Calculated properties

1. bare rutile TiO2(110), ordered monolayer of the alcohol C8H18O (R-OH → RO* + H*, R = octyl, H* on a surface anion), 2.61 molecules per nm², 1 per cell: rev-vdW-DF2 (remark: sensitive to the slab's thickness) number of gauche bonds in the tails 0 per cell, mean number of bonds to the surface 1 per molecule, bond length from the molecule's O to the surface's Ti 1.84 Å
2. germanium(IV) nitride in P6_3/m, β-Si3N4-type phase, tensile loading in the [10-10] direction, all other stresses zero: r2SCAN (remark: past the peak, where the crystal may have given way) strain energy (at 23.1% tensile strain) 419.3 meV/atom
3. baddeleyite-type hafnium dioxide, V_{O}–Mg_{Hf} center, O site, CN = 3 (Hf), d_avg = 2.08 Å, M = 1 μB (q = -1), 0 μB (q = -2), metastable at q = -2: r2SCAN (remark: the host also self-traps holes; such energies were too low in their lab check) vertical emission energy if radiative (hole capture at charge -2) 3.37 eV
4. 3C-gallium(III) phosphide, H_{i}–V_{P} center, charge -1, Cs symmetry, local vibrational mode: the 2nd highest of 3, a bend or wag of H across its bond to Ga: r2SCAN harmonic wavenumber 605 cm-1, harmonic wavenumber (64-site cell, one k-point) 635 cm-1, harmonic wavenumber (D in place of the defect's H) 452 cm-1
5. β-Si3N4(0001) with surface densities of 6.0 nm⁻² for NH2 and 6.0 nm⁻² for NH, band of the symmetric N-H stretch of weakly hydrogen-bonded NH2 bonded to Hf and Si (one mode per cell) at the reacting site after the step N-Hf(NH2)(NEtMe)2* + NH3 → N-Hf(NH2)2(NEtMe)* + HNEtMe (earlier: Hf(NEtMe)4 binds at N-H and loses NEtMe as HNEtMe, then NH3 replaces the grafted group's NEtMe with NH2, releasing HNEtMe), simulation cell of 1.5 nm²: r²SCAN+rVV10 (remark: not checked against measurements; the product may have lower forms) infrared intensity (per cell, field normal to the surface) 0.0 km/mol
6. α-cristobalite SiO2(101) surface with 4.9 single silanol groups per nm², surface O atom (bonded to Si, and to Ga of the adsorbate; 0.3 Å below the adsorbate-free surface's top heavy atom) beside the adsorbed product of the step O-GaCl2* + H → O-GaCl* + HCl (earlier: GaCl3 monomer binds at O-H and loses Cl as HCl), adsorption density 0.61 nm⁻²: r²SCAN+rVV10 (remark: the product may have lower forms) bond length O-Si 1.60 Å, bond length O-Ga (to the adsorbate) 1.82 Å
7. CH2NN/Pt(111): rev-vdW-DF2 net Bader charge on the adsorbate -0.02 e, work function change on adsorption (one adsorbate per 1.29 nm²) -0.41 eV, highest harmonic wavenumber of the adsorbate 3006 cm-1
8. amorphous-phase Ta2O5, reaction Ta-O + HBr → Ta-Br + H-O of one molecule with one Ta-O bond, one bond selected for low TS and product energies, r = 1.9 Å, CN(attacked Ta) = 5 O, CN(leaving O) = 2 Ta, angle at the leaving atom 147°: PBE0-D3(BJ) on r²SCAN+rVV10 geometries (remark: a learned potential made the glass; the attacked bond doesn't fully break) computed gap of the cell at Γ (at the transition state) 4.91 eV, computed gap of the cell at Γ (in the product) 4.80 eV
9. additional Ge atom in phosphosilicate glass (PSG) containing one P atom for every eight Si atoms, charge state 0, averaged over the lowest-energy site in each cell: r2SCAN (remark: the glass is a bond-switching model) Bader charge of Ge 1.41 e, net spin moment 0.0 μB
10. H2F3⁻ pathway for Si–N cleavage of the SiO_xN_y model cluster Si(OSiH3)3-NHSiH3 in water, 3 added explicit waters, c(etchant) = 1 mol/L, along the associative path: LC-ωPBE-D3(BJ)/SMD//B3LYP-D4 (remark: this method missed its lab check) Gibbs energy of the reactant complex relative to the separated reactants (25 °C) 31.9 kJ/mol, Gibbs energy of the first transition state relative to the separated reactants (Si-F forms and 2 H transfers, 25 °C) 59.1 kJ/mol, Gibbs energy of the first intermediate relative to the separated reactants (adduct, 25 °C) 38.7 kJ/mol, Gibbs energy of the second transition state relative to the separated reactants (H transfer, 25 °C) 48.0 kJ/mol, Gibbs energy of the second intermediate relative to the separated reactants (adduct, 25 °C) 6.7 kJ/mol, Gibbs energy of the third transition state relative to the separated reactants (Si-N breaks, 25 °C) 24.5 kJ/mol
11. ruthenium(0001) carrying a quarter monolayer of oxygen in hcp hollows, (2×2), band of the scissor of CH2 bonded to C and two Ru (mixed with the antisymmetric deformation of CH3 bonded to C; one mode per cell) at the reacting site after the step ZnEt2 → ZnEt* + Et*, simulation cell of 1.0 nm²: r²SCAN+rVV10 (remark: not checked against measurements; the product may have lower forms) infrared intensity (per cell, field normal to the surface) 2.5 km/mol
12. vanadium mononitride in P-6m2, vacancy-mediated migration of lanthanum, at a V lattice site with a paired V vacancy, rich limits bounded by the pure elements or by spontaneously forming vacancies, no competing compounds included: PBEsol on r²SCAN geometries (remark: the same calculation in r2SCAN missed its lab check; a structure wasn't relaxed in its final electronic state; diffusion in real samples may be far faster) activation energy of diffusion with equilibrium vacancies (V-rich) 6.18 eV, activation energy of diffusion with equilibrium vacancies (N-rich) 3.42 eV
13. amorphous HfO2 film on amorphous Al2O3, O atom (bonded to 3 Al at 1.79 to 2.19 Å and 1 Hf at 2.34 Å; 2.4 Å from the defect's centre; 1.5 Å into the amorphous Al2O3 from the interface) at an O vacancy (charge +2; 0.3 Å into the amorphous Al2O3 from the interface) in a stack: PBEsol ΔSCF on HSE06 geometries (remark: atoms' shifts narrowly missed their lab check; one small model of the interface; includes a wider rearrangement of the stack; atoms move off their sites; the defect has rebonded away from its first site) core-level O 1s binding-energy shift (relative to the mean line inside the amorphous Al2O3 without the defect) 0.72 eV, initial-state part of the O 1s shift (relative to the mean line inside the amorphous Al2O3 without the defect) 0.96 eV, final-state (screening) part of the O 1s shift (relative to the mean line inside the amorphous Al2O3 without the defect) -0.24 eV
14. monoclinic zirconium oxide, N_{O}–Cl_{O} center, charge +3, spin 1/2, on the O site with 3 Zr at a mean 2.09 Å and the O site with 3 Zr at a mean 2.09 Å, about C1 symmetry, nucleus: Zr with 7 O at 2.03 to 2.28 Å, 3.1 Å from the atom with the most spin: PBEsol on HSE06 geometries (remark: the isotropic part lacks core polarization) axial ⁹¹Zr hyperfine coupling b (A∥ = a + 2b) -3.61 MHz
15. InGaZnO4 in a low-density amorphous state at 4.75 g/cm³, O atom (of a hydroxyl; neighbours Ga at 1.94 Å (which has 4 O), Zn at 2.19 Å (4 O), Zn at 2.21 Å (4 O); H at 0.989 Å; 0.99 Å from the defect) at interstitial H (charge +1; as a hydroxyl; nearest metals Ga at 2.4 Å, Ga at 2.6 Å, Zn at 2.7 Å, Zn at 2.9 Å and In at 3.2 Å), broadening = 1 eV, energy calibrated to expt. ZnO peak: LAK with a full core hole on r²SCAN geometries (remark: not checked against measurements; a learned potential made the glass) peak cross-section of the O K-edge absorption (1st of 2 peaks) 1.14 Mb, peak cross-section of the O K-edge absorption (2nd of 2 peaks) 1.39 Mb
16. RuH2(PF3)4* → RuH(PF3)4* + H* step on Al-terminated RuAl(100) at a CH3 precoverage of 2.5 nm⁻², A = 1.61 nm²: rev-vdW-DF2 (remark: this method missed its lab check on clean surfaces' barriers; any barrier to entering the layer is left out; only an estimate, as no saddle converged) energy of the transition state relative to the gas-phase reactant -0.71 eV
17. rock-salt magnesia, Tc_{Mg}, total magnetic moment 1 μB for q = 0 and 0 μB for q = -1: r2SCAN (remark: this method missed its lab check) transition level above valence band (0/-1) 4.49 eV, transition level below conduction band (0/-1) 1.21 eV
18. hydroxylated bixbyite In2O3(111), with 3.4 bridging OH per nm², band of the O-H stretch of weakly hydrogen-bonded OH bonded to three In (one mode per cell) at the reacting site after the step O-H* + HfCl4 → O-HfCl3* + HCl, 1.8 nm² cell: PBEsol (remark: not checked against measurements; the product may have lower forms) infrared intensity (per cell, field normal to the surface) 150 km/mol
19. AlAs (F-43m) with Be on 6.25% of the Al sites (1.4×10²¹ cm⁻³), periodic array of neutral dopants, at the undoped r2SCAN lattice, no spin-orbit coupling: LAK on r²SCAN geometries (remark: not checked against measurements) number of free holes per dopant 1
20. P segregant at the Al-terminated Ir(111)/α-Al2O3(0001) coincidence interface, energetically preferred site, 0.77 nm² of interface per solute atom, 3:1 surface cells matched at 30°, mismatch strain of -1.1% and -1.1% taken up by Al2O3: r2SCAN (remark: an idealized interface, with no sites tried inside the Al2O3) shortest P-Ir distance from the solute 2.39 Å, shortest P-O distance from the solute 2.90 Å, shortest P-Al distance from the solute 2.93 Å, Bader charge of the P solute 0.07 e, Voronoi volume of the P solute 14.1 Å³
21. zinc-blende ZnSe, Sn_{Zn}, charge 0, atom: Zn with 4 Se at 2.44 to 2.46 Å, 4.1 Å from the defect: r2SCAN Bader charge of Zn (ground state) 0.80 e, change in the Bader charge of Zn (from the perfect crystal) 0.00 e
22. non-crystalline In-Zn oxide of metal composition In:Zn = 1:5, O atom (bonded to 4 Zn; 2.85 Å from the defect) at an O vacancy holding two H (charge 0; as two H on metals; the missing O was bonded to 2 In and 2 Zn; nearest metals Zn at 2.1 Å, Zn at 2.1 Å, In at 2.2 Å, In at 2.8 Å and Zn at 3.2 Å): r2SCAN (remark: not checked against measurements; a learned potential made the glass; with the core hole its sign may differ) initial-state O 1s binding-energy shift (relative to its element's mean in the defect-free film) 0.00 eV, initial-state O 1s binding-energy shift (relative to the same atom without the defect) 0.01 eV
23. aqueous conversion of [Sr(C2HO4)(H2O)6]⁺ (dodecahedral, singlet, ligand bound by 2 carboxyl O, protonated at carboxyl O) to [Sr(C2HO4)(H2O)5]⁺ (pentagonal bipyramidal, singlet, ligand bound by 2 carboxyl O, protonated at carboxyl O), balanced by liquid water; ligand, in any protonation state: oxalate: ωB97M-V/SMD//B3LYP-D4 with no outer waters (remark: not checked against measurements) standard Gibbs energy change at 25 °C 11.0 kJ/mol
24. magnesium aluminum oxide in Fd-3m, spinel-type structure, shear on the (111) plane in the [11-2] direction, remaining stresses relaxed to zero: r2SCAN true shear stress (at 21% shear strain) 9.71 GPa, true shear stress (at 24.5% shear strain) 10.5 GPa, true shear stress (at 28% shear strain) 11.7 GPa, true shear stress (at 31.5% shear strain) 13.5 GPa